Calculated properties

## MgZn₅O₆ in P3m1, #156, ε_biax = +1.6% in the (101̄0) plane
GGA-PBE results
energy relative to the unstrained cell: 3.396 meV/atom
mean in-plane stress, positive in tension: 2.881 GPa

## Sb₂Se₂Te, isolated sheet, uniaxial strain of +2.25% in the sheet plane, transverse to the shortest primitive vector
PET-MAD-S 1.6 (machine-learned potential) results
energy relative to the unstrained cell: 2.521 meV/atom
uniaxial stress, positive in tension: 1.176 N/m

## ZnTlGaO₄ in R3m, #160, -1% axial strain in the [112̄0] direction
GGA-PBE results
energy relative to the unstrained cell: 0.481 meV/atom
uniaxial stress, positive in tension: -1.194 GPa

## PtNiO4 in C2/m, -3% biaxial strain in the (100) plane, other dimensions held
rev-vdW-DF2 results
energy relative to the unstrained cell: 27.56 meV/atom
mean in-plane stress, positive in tension: -14.15 GPa